Simulation summary

DD-RSH-CAM run on monoclinic Pb₂HgBr₄ in C2/m finished: theoretical VBM–CBM gap = 2.59 eV
MS-B86bl run on tetragonal MoSi₂ in P4/mmm, on the lattice of MoAl2 finished: theoretical VBM–CBM gap = 0.00 eV
M11 run on cubic PtTiSi in F4̄3m finished: theoretical VBM–CBM gap = 6.20 eV
mBEEF run on tetragonal AlNi₂Y in P4/mmm finished: theoretical VBM–CBM gap = 0.00 eV
DFT-r2SCAN run on trigonal PbSn₃Cs₄Sb₄ in P3m1, -1.6% biaxial strain in the (10-10) plane finished: theoretical VBM–CBM gap = 0.47 eV
DSH run on zinc-blende MgTe, -1% uniaxial strain along [110] finished: theoretical VBM–CBM gap = 3.68 eV [expt.: unstrained MgTe (zincblende, F-43m): band gap 3.4 eV (direct, low temperature)]
M06-SX run on AuGaI4 in I-4 finished: theoretical VBM–CBM gap = 3.16 eV
DFT-PBEsol run on trigonal Sn₂CdSe₂Te in P3m1, +3% biaxial strain in the (0001) plane, other dimensions held (remark: doubtful: the gap is so narrow that the bands may be crossed or inverted) finished: theoretical VBM–CBM gap = 0.06 eV
DFT-PBEsol run on triclinic Zn₂HgMg₃S₂Se₄ in P1 finished: theoretical VBM–CBM gap = 1.34 eV
DFT-HSE06 run on ScGe2NbO8 in I-4m2 finished: theoretical VBM–CBM gap = 4.75 eV
DFT-HSE06 run on trigonal Cd₂OS in P3m1, at 1 GPa finished: theoretical VBM–CBM gap = 0.58 eV
DFT-HSE06 run on monoclinic ordered Cd₀.₅Zn₀.₅S in Cm finished: theoretical VBM–CBM gap = 2.53 eV
HSEsol run on trigonal Ti₄CAs₂N in P3̄m1 finished: theoretical VBM–CBM gap = 0.00 eV
DFT-HSE06 run on tetragonal InCuNi₂ in I4̄m2 finished: theoretical VBM–CBM gap = 0.00 eV
DFT (LDA) run on tetragonal Sr₃AsClBr₂ in P4/mmm finished: theoretical VBM–CBM gap = 1.38 eV
SCAN run on NiSn4 in I4/mmm, +1.2% biaxial strain in the (001) plane finished: theoretical VBM–CBM gap = 0.00 eV
DFT-HSE06 run on In4AsP3 in Cm, on the lattice of In4SbP3 finished: theoretical VBM–CBM gap = 0.81 eV
GFN1-xTB (tight binding) run on GeSi2 in Imma, -0.5% uniaxial strain along [010] finished: theoretical VBM–CBM gap = 0.29 eV
DFT-r2SCAN run on rhombohedral ordered Cd₀.₈Mg₀.₂S₀.₈Se₀.₂ in R3m, +2.4% biaxial strain in the (11-20) plane, other dimensions held finished: theoretical VBM–CBM gap = 1.18 eV
vdW-DF3-opt2 run on monoclinic ordered InP₀.₈Sb₀.₂ in Cm, +3% uniaxial strain along [100] finished: theoretical VBM–CBM gap = 0.00 eV
rMS-RPBEl run on MgSiO3 in R3c, at 1.5 GPa finished: theoretical VBM–CBM gap = 5.77 eV [expt.: MgSiO3 (enstatite, Pbca) at ambient pressure: band gap 8.8 eV (300 K, normal-incidence specular reflectance)]
GW (G0W0 from HSE06) run on trigonal PdNaO₆Br in P312 finished: theoretical VBM–CBM gap = 3.97 eV
DFT-HSE06 run on TaWZr2C4 in P2/m, on the lattice of TaWV2C4 finished: theoretical VBM–CBM gap = 0.00 eV
M11-L run on KLiHgF6 in P312 finished: theoretical VBM–CBM gap = 0.00 eV
DD-r²SCANH run on monoclinic ordered Cs₁.₅Rb₀.₅CuP in Pm finished: theoretical VBM–CBM gap = 1.83 eV
DD-r²SCANH run on monoclinic Sc₃YS₆ in Cm finished: theoretical VBM–CBM gap = 2.94 eV
HSE12s run on rhombohedral AlGa₄N₄As in R3m finished: theoretical VBM–CBM gap = 0.00 eV
DSH run on KNa3H2O2Cl2 in Pm finished: theoretical VBM–CBM gap = 8.26 eV
DFT-HSE06 run on orthorhombic Pt₃TiSc₂ in Immm finished: theoretical VBM–CBM gap = 0.00 eV
DFT-HSE06 run on rhombohedral Cu₃Si₂ in R3̄m, +3.38% shear strain between [0001] and [1-100] finished: theoretical VBM–CBM gap = 0.00 eV
vdW-DF3-opt2 run on trigonal ordered HfS₀.₅SeTe₀.₅ in P3m1 finished: theoretical VBM–CBM gap = 0.00 eV
HSE03 run on trigonal Sr₃P₂ in P3̄m1 finished: theoretical VBM–CBM gap = 1.03 eV